We ran HISS on a vacant N site near the interface of SiO2 on Si3N4 (within non-crystalline SiO2, 1.1 Å from interface no. 1) (remark: one site in one model; the defect moves or rebonds away from this site; its rebonding leaves an atom further out short of a bond; the same calculation in HSE06 missed its lab check) and found that its trap energy ET − EV for the +1/0 transition, with respect to the a-Si3N4 valence band is 2.48 eV and its trap energy ET − EV for the 0/-1 transition, with respect to the a-Si3N4 valence band is 3.63 eV.